Simulation summary

Calculations on orthorhombic ordered Hf1.5Zr0.5N (Amm2, No. 38) with DFT (PBE) yield a density of electronic states g(E) within roughly 0.2 eV on either side of the Fermi level of 0.429 states/eV per atom.

With r²SCAN+rVV10, we obtain for ThCr2B6 (Immm) a density of electronic states g(E) within roughly 0.2 eV on either side of the Fermi level of 0.320 states/eV per atom.